According to r2SCAN+rVV10, IST (In₃SbTe₂) (space group P3̄m1) has a nearest-neighbour In–Sb distance of 2.99 Å and a nearest-neighbour In–Te distance of 3.08 Å.

According to r2SCAN+rVV10, NaLiThBr₆ (space group P3̄1c) has a nearest-neighbour Li–Br distance of 2.74 Å, a nearest-neighbour Th–Br distance of 2.84 Å and a nearest-neighbour Na–Br distance of 2.95 Å.

According to r2SCAN meta-GGA, Tl4LaNp3O12 (space group Im-3m) has a nearest-neighbour Np–O distance of 1.97 Å, a nearest-neighbour La–O distance of 2.39 Å and a nearest-neighbour Tl–O distance of 3.08 Å.

At the r2SCAN meta-GGA level, samarium iron nitride (Sm₂Fe₁₇N₃) (space group R3̄m) shows a nearest-neighbour Fe–N distance of 1.90 Å, a nearest-neighbour Fe–Fe distance of 2.40 Å and a nearest-neighbour Sm–N distance of 2.53 Å.

At the r2SCAN meta-GGA level, ordered Hf₀.₅Zr₀.₅Zn (space group Fm3̄m) shows a nearest-neighbour Hf–Zn distance of 2.86 Å and a nearest-neighbour Zr–Zn distance of 2.86 Å.

At the r2SCAN meta-GGA level, Sr2Pb2Cu2RuO8Cl (space group P4/mmm) shows a nearest-neighbour Ru–O distance of 1.93 Å, a nearest-neighbour Cu–O distance of 1.94 Å, a nearest-neighbour Pb–O distance of 2.44 Å, a nearest-neighbour Sr–O distance of 2.75 Å and a nearest-neighbour Pb–Cl distance of 3.35 Å.

According to r2SCAN meta-GGA, Ca6Ag16P (space group Im-3m) has a nearest-neighbour Ag–Ag distance of 2.79 Å and a nearest-neighbour Ca–P distance of 2.80 Å.

At the r2SCAN+rVV10 level, Ba₈AsN₂ (space group C2/m) shows a nearest-neighbour Ba–N distance of 2.44 Å and a nearest-neighbour Ba–As distance of 3.20 Å.

According to r2SCAN+rVV10, C10H20I8S4 (space group P-1) has a nearest-neighbour C–H distance of 1.09 Å, a nearest-neighbour C–S distance of 1.81 Å, a nearest-neighbour S–I distance of 2.74 Å and a nearest-neighbour I–I distance of 2.83 Å.

According to r2SCAN+U+rVV10, Cs3Co2Br8 (space group R-3m) has a nearest-neighbour Co–Br distance of 2.37 Å and a nearest-neighbour Cs–Br distance of 3.52 Å.

According to r2SCAN+rVV10, C20H25NO5 (space group P1) has a nearest-neighbour C–H distance of 1.08 Å, a nearest-neighbour C–O distance of 1.36 Å, a nearest-neighbour C–C distance of 1.38 Å and a nearest-neighbour C–N distance of 1.45 Å.

According to r2SCAN meta-GGA, ErCo12B6 (space group R-3m) has a nearest-neighbour Co–B distance of 2.00 Å and a nearest-neighbour Er–B distance of 2.99 Å.

At the r2SCAN+rVV10 level, MnSn4Te5 (space group I4) shows a nearest-neighbour Mn–Te distance of 2.93 Å and a nearest-neighbour Sn–Te distance of 3.10 Å.

According to r2SCAN meta-GGA, BaBi4Cu3O12 (space group Im-3) has a nearest-neighbour Cu–O distance of 1.94 Å, a nearest-neighbour Bi–O distance of 2.25 Å and a nearest-neighbour Ba–O distance of 2.94 Å.

According to r2SCAN meta-GGA, TiCuAuZn (space group F-43m) has a nearest-neighbour Cu–Zn distance of 2.67 Å, a nearest-neighbour Ti–Au distance of 2.67 Å and a nearest-neighbour Ti–Cu distance of 2.67 Å.